Calculated properties

Formula & Case & Functional & Remark & Result \\
\hline
clean copper (110) surface & reaction Ru(EtCp)2 → C14H17Ru* + H* (by C-H scission; Ru(EtCp)2 = bis(ethylcyclopentadienyl)ruthenium) at a full inhibitor layer of (dimethylamino)trimethylsilane (bound by SiMe3(NMe2) → SiC5H14N* + ½ H2; 1.9 per nm²), 1.08 nm² supercell, gas pressure 10 Pa & transition-state theory on r²SCAN+rVV10 & not checked against measurements; with estimated vibrations & Arrhenius activation energy E$_{a}$ with the adsorbed state as initial state, T = 250 °C 1.72 eV; log₁₀ of the Arrhenius prefactor for the surface reaction starting from the adsorbed state, in s⁻¹, at 250 °C 13.6; log10 of the forward rate constant from the adsorbed state (s⁻¹) at 250 °C -3.0; log10 of the reverse rate constant in s⁻¹ at 250 °C 3.1; log10 of the reaction probability per surface collision at 250 °C -14.2 \\
amorphous HfO2 with 6.7 F per nm² & reaction [C6H6N]H* + Ru(EtCp)2 → [C6H6N]Ru(EtCp)* + EtCpH (Ru(EtCp)2 = bis(ethylcyclopentadienyl)ruthenium) at a full inhibitor layer of aniline (bound by aniline → aniline*; 3.3 per nm²), less one molecule per cell,, 1.19 nm² cell, gas at 10 Pa & transition-state theory on HSE06-D3(BJ)//r²SCAN+rVV10 & not checked against measurements; an unconfirmed saddle; one patch of a glass that a learned potential made; other bonds change too; the slab has a lower form; with estimated vibrations & Arrhenius activation energy E$_{a}$ with the adsorbed state as initial state, T = 250 °C 3.36 eV; log10 of the forward rate constant from the adsorbed state (s⁻¹) at 250 °C -19.0; log10 of the reverse rate constant in s⁻¹ at 250 °C 4.3; log10 of the reaction probability per surface collision at 250 °C -26.5 \\
clean tungsten (110) surface & reaction LaCp3 → C15H14La* + H* (by C-H scission; LaCp3 = tris(cyclopentadienyl)lanthanum) at a full inhibitor layer of butanethiol (bound by BuSH → C4H9S* + ½ H2; 6.1 per nm²), less one molecule per cell,, 1.48 nm² supercell, gas pressure 10 Pa & transition-state theory on rev-vdW-DF2//r²SCAN+rVV10 & not checked against measurements; from a constrained structure, not a true saddle; the inhibitors move aside, over an unknown barrier; the reference layer relaxed to a lower form; the top may be a constrained point on the way into the layer; with estimated vibrations & Arrhenius activation energy E$_{a}$ with the adsorbed state as initial state, T = 250 °C 4.08 eV; log10 of the forward rate constant from the adsorbed state (s⁻¹) at 250 °C -28.2; log10 of the reaction probability per surface collision at 250 °C -40.2 \\
Si(100)-(2×1), with one H on each dimer atom, carrying the product of Ru(dmbd)(CO)3 → Ru(dmbd)(CO)2* + CO & reaction Ru(dmbd)(CO)2* + H2 → RuH(CO)2(dmbd·H)* (and then RuC8H12O2 leaves to the gas), 1.18 nm² supercell, gas pressure 10 Pa & transition-state theory on optB88-vdW//r²SCAN+rVV10 & not checked against measurements; an approximate top, which may be no true saddle & Arrhenius activation energy E$_{a}$ with the adsorbed state as initial state, T = 250 °C 1.13 eV; log10 of the forward rate constant from the adsorbed state (s⁻¹) at 250 °C 1.8; log10 of the reverse rate constant in s⁻¹ at 250 °C 8.0; log10 of the reaction probability per surface collision at 250 °C -10.7 \\
amorphous WO3 with 4.1 OH per nm² (a model of tungsten's native oxide) & reaction O-H* + Ru(EtCp)2 → O-Ru(EtCp)* + EtCpH (Ru(EtCp)2 = bis(ethylcyclopentadienyl)ruthenium) at a full inhibitor layer of 3-hexyne (bound by hexyne + H* → C6H11*; 2.7 per nm²), less one molecule per cell,, 1.46 nm² cell, gas at 10 Pa & transition-state theory on r²SCAN+rVV10 & not checked against measurements; from a constrained structure, not a true saddle; one patch of a glass that a learned potential made; with estimated vibrations & Arrhenius activation energy E$_{a}$ with the adsorbed state as initial state, T = 250 °C 1.97 eV; log₁₀ of the Arrhenius prefactor for the surface reaction starting from the adsorbed state, in s⁻¹, at 250 °C 13.2; log10 of the forward rate constant from the adsorbed state (s⁻¹) at 250 °C -5.8; log10 of the reaction probability per surface collision at 250 °C -16.1 \\
O-precovered Ru(0001) (θ = 0.25 ML, hcp hollows, 2×2 structure) & reaction Ru(tmm)(CO)3 → Ru(tmm)(CO)2* + CO* (Ru(tmm)(CO)3 = tricarbonyl(trimethylenemethane)ruthenium) at a full inhibitor layer of (dimethylamino)trimethylsilane (bound by SiMe3(NMe2) → SiC3H9* + C2H6N*; 1.1 per nm²), less one molecule per cell,, 1.76 nm² supercell, gas pressure 10 Pa & transition-state theory on r²SCAN+rVV10 & not checked against measurements; with estimated vibrations & Arrhenius activation energy E$_{a}$ with the adsorbed state as initial state, T = 250 °C 0.52 eV; log₁₀ of the Arrhenius prefactor for the surface reaction starting from the adsorbed state, in s⁻¹, at 250 °C 13.1; log10 of the forward rate constant from the adsorbed state (s⁻¹) at 250 °C 8.1; log10 of the reverse rate constant in s⁻¹ at 250 °C 5.5; log₁₀ of the forward reaction rate per surface site (s⁻¹) at 250 °C, back reaction ignored 4.2 \\
α-cristobalite SiO2(101) with 4.9 single silanols per nm² & reaction O-H* + HfCl4 → O-HfCl3* + HCl at a full inhibitor layer of (dimethylamino)trimethylsilane (bound by SiMe3(NMe2) + H* → SiC3H9* + C2H7N; 2.5 per nm²), less one molecule per cell,, 1.63 nm² cell, gas at 10 Pa & transition-state theory on optB88-vdW//r²SCAN+rVV10 & not checked against measurements; from a constrained structure, not a true saddle; with estimated vibrations & Arrhenius activation energy E$_{a}$ with the adsorbed state as initial state, T = 250 °C 0.62 eV; log10 of the forward rate constant from the adsorbed state (s⁻¹) at 250 °C 7.1; log10 of the reaction probability per surface collision at 250 °C -0.1 \\
bare Pt(111) & reaction C4H9S* + H2 → BuSH + H* at a full inhibitor layer of butanethiol (bound by BuSH → C4H9S* + ½ H2; 5.4 per nm²), 1.67 nm² cell, gas at 10 Pa & transition-state theory on r²SCAN+rVV10 & this method missed its lab check on layers' densities and losses; a lower path may exist; the reference surface relaxed to a lower form & Arrhenius activation energy E$_{a}$ with the adsorbed state as initial state, T = 250 °C 0.67 eV; log₁₀ of the Arrhenius prefactor for the surface reaction starting from the adsorbed state, in s⁻¹, at 250 °C 9.2; log10 of the forward rate constant from the adsorbed state (s⁻¹) at 250 °C 2.7; log10 of the reverse rate constant in s⁻¹ at 250 °C 11.5; log10 of the reaction probability per surface collision at 250 °C -8.8 \\
wurtzite-type CoO(0001) surface with a bridging OH coverage of 5.7 nm⁻² (model of the native oxide of Co) & reaction O-H* + MoO2Cl2 → O-MoO2Cl* + HCl at a full inhibitor layer of aniline (bound by aniline + OH* → C6H6N* + H2O; 3.6 per nm²), 1.40 nm² supercell, gas pressure 10 Pa & transition-state theory on rev-vdW-DF2//r²SCAN+rVV10 & not checked against measurements; this method nearly closes the oxide's gap; with estimated vibrations & Arrhenius activation energy E$_{a}$ with the adsorbed state as initial state, T = 400 °C 0.74 eV; log10 of the forward rate constant from the adsorbed state (s⁻¹) at 400 °C 7.7; log10 of the reverse rate constant in s⁻¹ at 400 °C 9.0; k$_{B}$ T² d ln k$_{des}$/dT for the gaseous product at 400 °C 0.42 eV; base-10 logarithm of the product desorption rate constant in s⁻¹ at 400 °C 12.5; log10 of the reaction probability per surface collision at 400 °C 0.0 \\
bare TiN(100) surface & reaction [C6H6N]* + GaMe3 → Me* + [C6H6N]GaMe2 (GaMe3 = trimethylgallium) at a full inhibitor layer of aniline (bound by aniline → C6H6N* + ½ H2; 4.5 per nm²), less one molecule per cell,, 1.78 nm² supercell, gas pressure 10 Pa & transition-state theory on rev-vdW-DF2//r²SCAN+rVV10 & not checked against measurements; with estimated vibrations & Arrhenius activation energy E$_{a}$ with the adsorbed state as initial state, T = 250 °C 0.93 eV; log10 of the forward rate constant from the adsorbed state (s⁻¹) at 250 °C 1.6; log10 of the reverse rate constant in s⁻¹ at 250 °C 12.3; k$_{B}$ T² d ln k$_{des}$/dT for the gaseous product at 250 °C 1.07 eV; base-10 logarithm of the product desorption rate constant in s⁻¹ at 250 °C 9.5; log10 of the reaction probability per surface collision at 250 °C -11.9 \\
(0001)-oriented 4H-SiC whose topmost Si atoms each carry one OH & reaction O-H* + Hf(NEtMe)4 → O-Hf(NEtMe)3* + HNEtMe (Hf(NEtMe)4 = tetrakis(ethylmethylamido)hafnium), 1.80 nm² supercell, gas pressure 10 Pa & transition-state theory on ωB97M-V//r²SCAN+rVV10 & r2SCAN+rVV10 missed its lab check on sticking probabilities; on the hexagonally stacked one of this polytype's two terraces & Arrhenius activation energy E$_{a}$ with the adsorbed state as initial state, T = 250 °C 0.20 eV; log10 of the forward rate constant from the adsorbed state (s⁻¹) at 250 °C 10.5; log10 of the reverse rate constant in s⁻¹ at 250 °C 8.6; log10 of the reaction probability per surface collision at 250 °C -1.6 \\
β-Si3N4(0001) with 6.0 OH and 6.0 NH per nm², carrying the product of Ru(chd)(CO)3 → Ru(chd)(CO)2* + CO & reaction Ru(chd)(CO)2* + H2 → Ru(chd)(CO)2(H2) (which leaves the surface), 1.50 nm² cell, gas at 10 Pa & transition-state theory on ωB97M-V//r²SCAN+rVV10 & not checked against measurements; the reference surface relaxed to a lower form; the slab has a lower form & Arrhenius activation energy E$_{a}$ with the adsorbed state as initial state, T = 250 °C 0.43 eV; log10 of the forward rate constant from the adsorbed state (s⁻¹) at 250 °C 8.2; log10 of the reverse rate constant in s⁻¹ at 250 °C 7.4; k$_{B}$ T² d ln k$_{des}$/dT for the gaseous product at 250 °C 0.51 eV; base-10 logarithm of the product desorption rate constant in s⁻¹ at 250 °C 12.7; log10 of the reaction probability per surface collision at 250 °C -4.7 \\
Mo(110), with half a layer of O in threefold hollows (2×1) & reaction Ru(tmm)(CO)3 → Ru(CO)3* + tmm* (Ru(tmm)(CO)3 = tricarbonyl(trimethylenemethane)ruthenium), 1.12 nm² cell, gas at 10 Pa & transition-state theory on r²SCAN+rVV10 & this method missed its lab check on sticking probabilities; a lower, reacted state exists; crowded by its periodic images; with estimated vibrations & Arrhenius activation energy E$_{a}$ with the adsorbed state as initial state, T = 250 °C 0.49 eV; log₁₀ of the Arrhenius prefactor for the surface reaction starting from the adsorbed state, in s⁻¹, at 250 °C 13.8; log10 of the forward rate constant from the adsorbed state (s⁻¹) at 250 °C 9.1; log10 of the reverse rate constant in s⁻¹ at 250 °C 7.3; log₁₀ of the forward reaction rate per surface site (s⁻¹) at 250 °C, back reaction ignored 3.5 \\
amorphous MoO3 with 4.1 OH per nm² (a model of molybdenum's native oxide), carrying the product of O-H* + Ru(dmpd)2 → O-Ru(dmpd)* + Hdmpd & reaction Ru(dmpd)* + H2 → RuH(dmpd)* + H* (with that H on an atom that held the fragment), 1.46 nm² supercell, gas pressure 10 Pa & transition-state theory on optB88-vdW//r²SCAN+rVV10 & not checked against measurements; from a constrained structure, not a true saddle; one patch of a glass that a learned potential made; the precursor's own reaction is doubtful; with estimated vibrations & Arrhenius activation energy E$_{a}$ with the adsorbed state as initial state, T = 250 °C 1.15 eV; log10 of the forward rate constant from the adsorbed state (s⁻¹) at 250 °C 0.8; log10 of the reverse rate constant in s⁻¹ at 250 °C 2.1; log₁₀ of the forward reaction rate per surface site (s⁻¹) at 250 °C, back reaction ignored -6.9 \\
clean rhodium (111) surface & reaction Ru(tmm)(CO)3 → C7H5O3Ru* + H* (by C-H scission; Ru(tmm)(CO)3 = tricarbonyl(trimethylenemethane)ruthenium) at a full inhibitor layer of aniline (bound by aniline → C6H6N* + ½ H2; 3.0 per nm²), 0.99 nm² supercell, gas pressure 10 Pa & transition-state theory on r²SCAN+rVV10 & not checked against measurements; r2SCAN+rVV10's magnetism here may be an artefact; with estimated vibrations & Arrhenius activation energy E$_{a}$ with the adsorbed state as initial state, T = 250 °C 1.74 eV; log₁₀ of the Arrhenius prefactor for the surface reaction starting from the adsorbed state, in s⁻¹, at 250 °C 11.3; log10 of the forward rate constant from the adsorbed state (s⁻¹) at 250 °C -5.4; log10 of the reverse rate constant in s⁻¹ at 250 °C 8.5; log10 of the reaction probability per surface collision at 250 °C -16.3 \\
O-Ru(EtCp)*-modified a-Al$_{2}$O$_{3}$ (7.2 OH per square nanometre), the chemisorbed product of O-H* + Ru(EtCp)(dmpd) → O-Ru(EtCp)* + Hdmpd & reaction Ru(EtCp)* + H2 → RuH(EtCp)* + H* (with that H on an atom that held the fragment), 1.11 nm² supercell, gas pressure 10 Pa & transition-state theory on rev-vdW-DF2//r²SCAN+rVV10 & not checked against measurements; a bond of the adsorbed molecule is much longer than in the gas; one patch of a glass that a learned potential made; the slab has a lower form & Arrhenius activation energy E$_{a}$ with the adsorbed state as initial state, T = 250 °C 0.73 eV; log10 of the forward rate constant from the adsorbed state (s⁻¹) at 250 °C 6.0; log₁₀ of the forward reaction rate per surface site (s⁻¹) at 250 °C, back reaction ignored -3.9 \\
Ru(EtCp)(NC4H4)-exposed amorphous TiO$_{2}$ (4.1 OH·nm⁻²) carrying O-Ru(EtCp)* from reaction with O-H*, with pyrrole released & reaction Ru(EtCp)* + H2 → RuH* + EtCpH, 1.46 nm² supercell, gas pressure 10 Pa & transition-state theory on r²SCAN+rVV10 & not checked against measurements; from a constrained structure, not a true saddle; one patch of a glass that a learned potential made; with estimated vibrations & Arrhenius activation energy E$_{a}$ with the adsorbed state as initial state, T = 250 °C 1.65 eV; log₁₀ of the Arrhenius prefactor for the surface reaction starting from the adsorbed state, in s⁻¹, at 250 °C 14.5; log10 of the forward rate constant from the adsorbed state (s⁻¹) at 250 °C -1.4; log10 of the reaction probability per surface collision at 250 °C -15.4 \\
clean TiSi$_{2}$(001) with the C54 structure & reaction C5H4N* + H2 → pyridine + H* at a full inhibitor layer of pyridine (bound by pyridine → C5H4N* + H*; 3.8 per nm²), 1.57 nm² supercell, gas pressure 10 Pa & transition-state theory on rev-vdW-DF2//r²SCAN+rVV10 & r2SCAN+rVV10 missed its lab check on layers' densities and losses; a higher saddle may lie on the way; may be too slow, as its settled product isn't used; other bonds change too; the slab has a lower form & Arrhenius activation energy E$_{a}$ with the adsorbed state as initial state, T = 250 °C 1.33 eV; log10 of the forward rate constant from the adsorbed state (s⁻¹) at 250 °C 0.2; log10 of the reverse rate constant in s⁻¹ at 250 °C 6.2; log10 of the reaction probability per surface collision at 250 °C -15.2 \\